Calculated properties

Compound	Symmetry	Case	Method	Remark	Result
Al8Co	#139	-	HSE06	-	D(E) averaged from about 0.2 eV below to about 0.2 eV above E_F 0.449 states/eV per atom
HfTi4N5	I4/mmm	-	BEEF-vdW	-	D(E) averaged from about 0.2 eV below to about 0.2 eV above E_F 0.435 states/eV per atom
HfNi4Si3	#35	-	HSE06	doubtful: it relaxed to a cell whose proportions differ from the given one's by over 8%	D(E) averaged from about 0.2 eV below to about 0.2 eV above E_F 0.279 states/eV per atom
Ti3Ga	I4/mmm	+2% biaxial strain in the (001) plane	r²SCAN	-	D(E) averaged from about 0.2 eV below to about 0.2 eV above E_F 0.866 states/eV per atom; Fermi-surface average of v_F 2.539 10⁵ m/s; ΔE vs. the undeformed cell 7.500 meV atom⁻¹; mean in-plane normal stress in the tension-positive convention 3.985 GPa
AlZnCo2Rh2Ti2	#115	-	r2SCAN+rVV10	-	D(E) averaged from about 0.2 eV below to about 0.2 eV above E_F 0.570 states/eV per atom
Sn4AuPt2	#166	under biaxial strain of +1% in the (0001) plane	r2SCAN-L	-	D(E) averaged from about 0.2 eV below to about 0.2 eV above E_F 0.335 states/eV per atom
Fe6GaTl	P4/mmm	-	WC	-	D(E) averaged from about 0.2 eV below to about 0.2 eV above E_F 0.470 states/eV per atom; spin polarization P close to the Fermi level -58.17 %; largest local magnetic moment (spin contribution) 2.508 Bohr magnetons
VZr2Si2	#127	-	revTPSS	-	D(E) averaged from about 0.2 eV below to about 0.2 eV above E_F 0.569 states/eV per atom
Pb3ZnSe2Te2	Pmm2	on the lattice of Hg3ZnSe2Te2	MS-B86bl	-	D(E) averaged from about 0.2 eV below to about 0.2 eV above E_F 0.394 states/eV per atom
AlGaInSb3	#107	-	r²SCAN	-	D(E) averaged from about 0.2 eV below to about 0.2 eV above E_F 0.449 states/eV per atom
PtVTi2N	#123	under biaxial strain of -1% in the (110) plane	r²SCAN	-	D(E) averaged from about 0.2 eV below to about 0.2 eV above E_F 0.554 states/eV per atom; ΔE vs. the undeformed cell 3.893 meV atom⁻¹; mean in-plane normal stress in the tension-positive convention -4.777 GPa
RhNb5	#12	-	PBEsol	-	D(E) averaged from about 0.2 eV below to about 0.2 eV above E_F 0.645 states/eV per atom